When N on the Ga site in GaAl3N4 [Cm] is calculated with r2SCAN with HSE06 band edges, the ε(+1/+2) − E_v is 1.05 eV, the E_c − ε(+1/+2) is 3.84 eV, the ε(0/+1) − E_v is 2.29 eV, the E_c − ε(0/+1) is 2.60 eV, the ε(−1/0) − E_v is 2.58 eV and the E_c − ε(−1/0) is 2.31 eV.